Calculated properties

We ran r2SCAN+D3(BJ) on the (001) surface of stishovite (SiO<sub>2</sub>) (film thickness 5.3 Å) and found that its E<sub>vac</sub> − E<sub>VBM</sub> is 8.3 eV. When SiO2 (amorphous) is measured, the ionisation energy is 9.4 eV.
When a thin (100)-oriented layer of Mg<sub>4</sub>ZnO<sub>5</sub> (thickness ≈ 13 Å, indexed as {211} in the underlying cubic cell) is calculated with PBEsol, the E<sub>vac</sub> − E<sub>VBM</sub> is 4.3 eV.